Simulation summary

formula & symmetry & method & remark & result \\
\hline
Mo5Al & Cmmm & PET-OMat-S (machine-learned potential) & - & incompressibility 219 GPa \\
orthorhombic Ag$_{2}$GeS$_{2}$Te & Cmc2$_{1}$ & PET-OMat-S (machine-learned potential) & - & incompressibility 46 GPa \\
tetragonal HfAg$_{5}$ & P4/mmm & hybrid DFT (HSE06) & doubtful: it includes the strain energy of another functional's geometry & heat of formation 0.07 eV/atom \\
YAuOSe & Cmme & MACE-MPA-0 (machine-learned potential) & - & arithmetic mean of the Voigt and Reuss shear moduli 31.24 GPa; Hill Young's modulus E$_{H}$ 80.95 GPa; ν$_{H}$ 0.296; polycrystalline P-wave velocity 3.614 km s⁻¹; polycrystalline shear wave velocity 1.947 km s⁻¹; θ$_{D}$ from elastic constants 241.7 K \\
AlGeTe2 & R-3m & hybrid DFT (HSE06) & - & minimum optical phonon frequency ω$_{min}$ at the Γ point (imaginary modes negative) 48.11 cm⁻¹ \\
tetragonal YScCdAg & P4mm & HISS+SOC & - & calculated VBM–CBM gap 0.00 eV \\
trigonal SrInAs & P3m1 & WC & - & heat of formation -0.76 eV/atom \\
Sr3Ag2Mg2P4 & P-3m1 & PET-OMat-S (machine-learned potential) & - & arithmetic mean of the Voigt and Reuss shear moduli 36.16 GPa; Hill Young's modulus E$_{H}$ 88.98 GPa; C$_{11}$ 117.6 GPa; C$_{12}$ 38.63 GPa; C$_{13}$ 27.92 GPa; C$_{33}$ 81.69 GPa \\